At the transition-state theory on r2SCAN+rVV10 with PBEsol's prefactor level, isolated Ru(ads) at step B (triangular microfacet) of Pd(111) (remark: this method missed its lab check on barriers; the adatom is metastable, as it's lower once it enters or rearranges the surface; the slab's magnetism may be an artefact; the prefactor is assumed, and may be tenfold off; only a scale, as the barrier is under 3 kT) shows a rate per path of descending the step by exchange (25 °C) of 1.9e+12 s⁻¹, a rate per path of descending the step by exchange (100 °C) of 2e+12 s⁻¹, a rate per path of descending the step by exchange (250 °C) of 2.1e+12 s⁻¹ and a rate per path of descending the step by exchange (400 °C) of 2.2e+12 s⁻¹. At the transition-state theory on r2SCAN+rVV10 with RPBE's prefactor level, a single Co adatom at a close-packed step of fcc Co(100) (remark: this method missed its lab check on barriers; the prefactor is assumed, and may be tenfold off) shows a rate per path of descending the step by exchange (25 °C) of 1.2 s⁻¹, a rate per path of descending the step by exchange (100 °C) of 390 s⁻¹, a rate per path of descending the step by exchange (250 °C) of 280000 s⁻¹ and a rate per path of descending the step by exchange (400 °C) of 1.1e+07 s⁻¹. According to transition-state theory on r2SCAN+rVV10 with PBEsol's prefactor, isolated Zr(ads) at step B (triangular microfacet) of Ru(0001) (remark: this method missed its lab check on barriers; the program warned about an electronic state; the slab's magnetism may be an artefact; the prefactor is assumed, and may be tenfold off) has a rate per path of descending the step by exchange (25 °C) of 13 s⁻¹, a rate per path of descending the step by exchange (100 °C) of 2500 s⁻¹, a rate per path of descending the step by exchange (250 °C) of 990000 s⁻¹ and a rate per path of descending the step by exchange (400 °C) of 2.7e+07 s⁻¹. At the transition-state theory on PBEsol with r2SCAN+rVV10's prefactor level, isolated Rh(ads) at step B (triangular microfacet) of Au(111) (remark: the same calculation in r2SCAN+rVV10 missed its lab check on barriers; the adatom is metastable, as it's lower once it enters or rearranges the surface; functionals disagree on its spin; the prefactor is assumed, and may be tenfold off) shows a rate per path of descending the step by exchange (25 °C) of 3e+09 s⁻¹, a rate per path of descending the step by exchange (100 °C) of 1.1e+10 s⁻¹ and a rate per path of descending the step by exchange (250 °C) of 4.8e+10 s⁻¹. At the transition-state theory on RPBE with r2SCAN+rVV10's prefactor level, isolated Mg(ads) at step B (triangular microfacet) of Zn(0001) (remark: the same calculation in r2SCAN+rVV10 missed its lab check on barriers; the prefactor is assumed, and may be tenfold off; only a scale, as the barrier is under 3 kT) shows a rate per path of descending the step by exchange (25 °C) of 5.5e+11 s⁻¹, a rate per path of descending the step by exchange (100 °C) of 6.8e+11 s⁻¹, a rate per path of descending the step by exchange (250 °C) of 8.7e+11 s⁻¹ and a rate per path of descending the step by exchange (400 °C) of 1e+12 s⁻¹. According to transition-state theory on PBEsol with r2SCAN+rVV10's prefactor, an isolated Ni adatom at a close-packed step edge of Ag(100) (remark: the same calculation in r2SCAN+rVV10 missed its lab check on barriers; the adatom is metastable, as it's lower once it enters or rearranges the surface; functionals disagree on its spin; the prefactor is assumed, and may be tenfold off) has a rate per path of descending the step by exchange (25 °C) of 2.3e+07 s⁻¹, a rate per path of descending the step by exchange (100 °C) of 2.6e+08 s⁻¹, a rate per path of descending the step by exchange (250 °C) of 4.1e+09 s⁻¹ and a rate per path of descending the step by exchange (400 °C) of 1.9e+10 s⁻¹. According to transition-state theory on r2SCAN+rVV10 with PBEsol's prefactor, an isolated Bi adatom at a close-packed step edge of Rh(100) (remark: this method missed its lab check on barriers; the program warned about an electronic state; the slab's magnetism may be an artefact; the prefactor is assumed, and may be tenfold off) has a rate per path of descending the step by exchange (25 °C) of 4.7e-14 s⁻¹, a rate per path of descending the step by exchange (100 °C) of 6.6e-09 s⁻¹, a rate per path of descending the step by exchange (250 °C) of 0.0048 s⁻¹ and a rate per path of descending the step by exchange (400 °C) of 8.5 s⁻¹. According to transition-state theory on PBEsol with r2SCAN+rVV10's prefactor, one Zn adatom at the A step of Cu(111), the step with a square microfacet (remark: the same calculation in r2SCAN+rVV10 missed its lab check on barriers; the prefactor is assumed, and may be tenfold off) has a rate per path of descending the step by exchange (25 °C) of 230000 s⁻¹, a rate per path of descending the step by exchange (100 °C) of 5.4e+06 s⁻¹, a rate per path of descending the step by exchange (250 °C) of 2e+08 s⁻¹ and a rate per path of descending the step by exchange (400 °C) of 1.5e+09 s⁻¹.